DFT results

[r²SCAN] BaSrCo4O6 (space group C2/m, no. 12) (remark: doubtful: the cell and its end members may not have kept one structure): enthalpy of mixing ΔH_mix from the Cmmm end members SrCo2O3 and BaCo2O3 = 4.663 meV per atom